Computed values

When a disordered solid solution of Mn<sub>2.333</sub>Ni<sub>0.667</sub>V<sub>2</sub>O<sub>8</sub> (#64) is calculated with r2SCAN+U, the mean Ni–O NN distance is 2.09 Å and the mean Mn–O NN distance is 2.16 Å.
When a disordered solid solution of Cu<sub>0.267</sub>Ag<sub>0.733</sub>AlO<sub>2</sub> (#166) is calculated with r2SCAN meta-GGA, the mean Ag–O NN distance is 2.09 Å and the mean Cu–O NN distance is 1.93 Å.
When a disordered solid solution of BaAgSb<sub>0.5</sub>P<sub>0.5</sub> (#194) is calculated with r2SCAN+rVV10, the mean Ag–P NN distance is 2.61 Å and the mean Ag–Sb NN distance is 2.78 Å.
We ran r2SCAN+rVV10 on a disordered solid solution of Sn<sub>0.128</sub>Mo<sub>0.872</sub>S<sub>2</sub> (#160) and found that its mean Mo–S NN distance is 2.41 Å and its mean Sn–S NN distance is 2.56 Å.
We ran r2SCAN+rVV10 on a disordered solid solution of WSe<sub>1.767</sub>Te<sub>0.233</sub> (#194) and found that its mean W–Te NN distance is 2.71 Å and its mean W–Se NN distance is 2.53 Å.
We ran r2SCAN+rVV10 on a disordered solid solution of Pb<sub>0.143</sub>Ge<sub>0.857</sub>Te (#160) and found that its mean Ge–Te NN distance is 3.05 Å and its mean Pb–Te NN distance is 3.19 Å.
We ran r2SCAN+rVV10 on a random alloy of In0.938Mo0.062P (F-43m) and found that its mean In–P NN distance is 2.55 Å and its mean Mo–P NN distance is 2.39 Å.
When a disordered solid solution of FeSi<sub>0.767</sub>Co<sub>0.233</sub> (#221) is calculated with r2SCAN meta-GGA, the mean Fe–Co NN distance is 2.41 Å and the mean Fe–Si NN distance is 2.38 Å.
We ran r2SCAN meta-GGA on a disordered solid solution of BaW<sub>0.5</sub>Mo<sub>0.5</sub>O<sub>4</sub> (#88) and found that its mean Mo–O NN distance is 1.77 Å and its mean W–O NN distance is 1.78 Å.
We ran r2SCAN meta-GGA on a disordered solid solution of ScPd<sub>1.5</sub>Ni<sub>0.5</sub>Sn (#225) and found that its mean Sc–Ni NN distance is 2.77 Å, its mean Sc–Pd NN distance is 2.81 Å, its mean Ni–Sn NN distance is 2.74 Å and its mean Pd–Sn NN distance is 2.82 Å.
When a disordered solid solution of Ta<sub>0.267</sub>Hf<sub>0.733</sub>C (#225) is calculated with r2SCAN meta-GGA, the mean Hf–C NN distance is 2.30 Å and the mean Ta–C NN distance is 2.26 Å.
When a disordered solid solution of Bi<sub>2</sub>Ge<sub>0.5</sub>Mn<sub>0.5</sub>Te<sub>4</sub> (#166) is calculated with r2SCAN+rVV10, the mean Ge–Te NN distance is 2.99 Å and the mean Mn–Te NN distance is 2.93 Å.
When a disordered solid solution of MnIr<sub>0.5</sub>Al<sub>0.5</sub> (#123) is calculated with r2SCAN meta-GGA, the mean Mn–Al NN distance is 2.71 Å, the mean Mn–Ir NN distance is 2.68 Å, the average Al–Al nearest-neighbor distance is 2.79 Å, the mean Al–Ir NN distance is 2.66 Å and the average Ir–Ir nearest-neighbor distance is 2.76 Å.
We ran r2SCAN meta-GGA on a disordered solid solution of W<sub>0.5</sub>Ta<sub>0.5</sub> (#229) and found that its average Ta–Ta nearest-neighbor distance is 2.83 Å, its mean Ta–W NN distance is 2.79 Å and its average W–W nearest-neighbor distance is 2.77 Å.
When a disordered solid solution of FePdMnAl (#107) is calculated with r2SCAN meta-GGA, the mean Pd–Al NN distance is 2.62 Å.
When a disordered solid solution of MgCr<sub>0.5</sub>V<sub>1.5</sub>O<sub>4</sub> (#88) is calculated with r2SCAN+U, the mean V–O NN distance is 2.03 Å and the mean Cr–O NN distance is 2.00 Å.
When a disordered solid solution of V<sub>1.524</sub>Ta<sub>0.476</sub>C (#164) is calculated with r2SCAN meta-GGA, the mean Ta–C NN distance is 2.14 Å and the mean V–C NN distance is 2.04 Å.
We ran r2SCAN meta-GGA on a disordered solid solution of Sc<sub>0.75</sub>Ti<sub>0.25</sub>Au<sub>4</sub> (#87) and found that its mean Ti–Au NN distance is 2.88 Å and its mean Sc–Au NN distance is 2.91 Å.
We ran r2SCAN meta-GGA on a random alloy of Sr0.5Ba0.5WO4 (I41/a) and found that its mean Sr–O NN distance is 2.63 Å and its mean Ba–O NN distance is 2.74 Å.
When a random alloy of BaSrCuO3 (Immm) is calculated with r2SCAN meta-GGA, the mean Ba–O NN distance is 2.72 Å and the mean Sr–O NN distance is 2.63 Å.
We ran r2SCAN meta-GGA on a random alloy of Ti0.75Hf0.25P2 (Pnma) and found that its mean Ti–P NN distance is 2.61 Å and its mean Hf–P NN distance is 2.67 Å.
When a disordered solid solution of Al<sub>0.031</sub>Sc<sub>0.969</sub>N (#225) is calculated with r2SCAN meta-GGA, the mean Sc–N NN distance is 2.25 Å and the mean Al–N NN distance is 2.18 Å.
When a random alloy of As0.2Sb1.8Te3 (R-3m) is calculated with r2SCAN+rVV10, the mean As–Te NN distance is 2.96 Å and the mean Sb–Te NN distance is 3.08 Å.
We ran r2SCAN meta-GGA on a disordered solid solution of Al<sub>0.75</sub>V<sub>0.25</sub>B<sub>2</sub> (#191) and found that its mean V–B NN distance is 2.36 Å and its mean Al–B NN distance is 2.35 Å.